Simulation summary

Task: estimate the DFT-PBEsol result for V3Pb (P63/mmc, no. 194) (-1% biaxial strain in the (0001) plane).
Answer: density of states within about 0.2 eV of the Fermi level 1.371 states/eV per atom, energy relative to the unstrained cell 2.412 meV/atom and mean in-plane stress, positive in tension -2.415 GPa

Task: estimate the DFT-r2SCAN result for Pd4GeSi3 (Pm).
Answer: density of states within about 0.2 eV of the Fermi level 0.239 states/eV per atom

Q: What does MS2 give for TaPtS2Se2 (P-3m1, no. 164)?
A: The density of states within about 0.2 eV of the Fermi level is 0.317 states/eV per atom.

Task: estimate the DFT (LDA) result for NbN (Fm-3m).
Answer: density of states within about 0.2 eV of the Fermi level 0.471 states/eV per atom and mean Fermi velocity 8.558 10⁵ m/s

Task: estimate the DFT-r2SCAN result for VNi3Si4 (Pm, no. 6).
Answer: density of states within about 0.2 eV of the Fermi level 0.411 states/eV per atom

Task: estimate the r2SCAN+rVV10 result for AuInSi (I4mm).
Answer: density of states within about 0.2 eV of the Fermi level 0.428 states/eV per atom and mean Fermi velocity 10.21 10⁵ m/s

Task: estimate the DFT-PBEsol result for Pt4SiGe3 (Pm) (-1% biaxial strain in the (010) plane).
Answer: density of states within about 0.2 eV of the Fermi level 0.243 states/eV per atom, energy relative to the unstrained cell 2.120 meV/atom and mean in-plane stress, positive in tension -2.067 GPa

Task: estimate the DFT (LDA) result for ZrNb3C4 (R-3m, no. 166).
Answer: density of states within about 0.2 eV of the Fermi level 0.325 states/eV per atom

Task: estimate the DFT-PBE result for LiPt (P213).
Answer: density of states within about 0.2 eV of the Fermi level 0.611 states/eV per atom

Q: What does DFT-r2SCAN give for Ac2ZnSn (Fm-3m, no. 225) (-0.5% biaxial strain in the (001) plane)?
A: The density of states within about 0.2 eV of the Fermi level is 0.776 states/eV per atom, the mean Fermi velocity is 4.033 10⁵ m/s, the energy relative to the unstrained cell is 0.237 meV/atom and the mean in-plane stress, positive in tension is -0.244 GPa.

Task: estimate the DFT-PBE result for Pd2Au3Cu2Si3 (P2/m) (+1.6% uniaxial strain along [010], other dimensions held) (remark: doubtful: the k-mesh, or the interpolation on it, may be too coarse).
Answer: density of states within about 0.2 eV of the Fermi level 0.316 states/eV per atom

Q: What does DFT (LDA) give for CdSnSeTe (Pmm2, no. 25)?
A: The density of states within about 0.2 eV of the Fermi level is 0.144 states/eV per atom, the shear modulus (Hill average) is 20.97 GPa and the Young's modulus (Hill average) is 54.05 GPa.